Simulation summary

Ta–O scission in Ta2O5 by NH2OH(aq) (attacking atom: O, cluster model: TaO(OH)2-OTaO(OH)2), 3 further explicit waters, etchant at 1 mol/L, a path on which the metal first binds the new group
functional: r2SCAN-D4/SMD//B3LYP-D4
remark: this method missed its lab check; the metal has fewer neighbors than in many solids, so may react far more easily than its film; the metal may hold too few waters; ωB97M-V's barriers on metals are below measured ones; forms with a further bridge, which can be much lower, were left out
maximum Gibbs energy rise from the reactants or any minimum to a later transition state at 25 °C: 52.0 kJ/mol
log10(k_Eyring/s⁻¹) per bond at 25 °C with 1 mol/L etchant: 3.7